Simulation summary

amorphous WO3 with an OH density of 4.1 nm⁻², as a model of native W oxide, reaction C5H13O2Si* + H* → C3H8 + C2H6O2Si* at a full inhibitor layer of trimethoxy(propyl)silane (bound by Si(nPr)(OMe)3 + H* → SiC5H13O2* + CH4O; 2.0 per nm²), surface cell area 1.46 nm² / transition-state theory on ωB97M-V//r2SCAN+rVV10 (remark: r2SCAN+rVV10 missed its lab check on layers' densities and losses; a higher saddle may lie on the way; a lower path may exist; one patch of a glass that a learned potential made; with estimated vibrations) / log10 of the forward rate coefficient in s⁻¹ at 250 °C -8.9
amorphous HfO2 with 6.7 OH per 100 Å² of surface, reaction C3H4F3S* → C3H3F3 + S* + H* at a full inhibitor layer of CF3C2H4SH (bound by CF3C2H4SH + OH* → C3H4SF3* + H2O; 3.3 per nm²), surface cell area 1.19 nm² / transition-state theory on optB88-vdW//r2SCAN+rVV10 (remark: r2SCAN+rVV10 missed its lab check on layers' densities and losses; one patch of a glass that a learned potential made; with estimated vibrations) / log10 of the forward rate coefficient in s⁻¹ at 250 °C -4.2
amorphous SiO2 with 4.1 OH per 100 Å² of surface, reaction C6H6O3P* + H* → C6H6 + HO3P* at a full inhibitor layer of phenylphosphonic acid (bound by PhPO3H2 + OH* → PC6H6O3* + H2O; 3.4 per nm²), surface cell area 1.45 nm² / transition-state theory on optB88-vdW//r2SCAN+rVV10 (remark: r2SCAN+rVV10 missed its lab check on layers' densities and losses; one patch of a glass that a learned potential made; other bonds change too; the slab has a lower form; with estimated vibrations) / log10 of the forward rate coefficient in s⁻¹ at 250 °C -15.6
TiC(100) (clean surface), reaction C4H9S* → C4H9* + S* at a full inhibitor layer of butanethiol (bound by BuSH → C4H9S* + H*; 2.5 per nm²), surface cell area 1.21 nm² / transition-state theory on optB88-vdW//r2SCAN+rVV10 (remark: r2SCAN+rVV10 missed its lab check on layers' densities and losses; with estimated vibrations) / log10 of the forward rate coefficient in s⁻¹ at 250 °C 9.4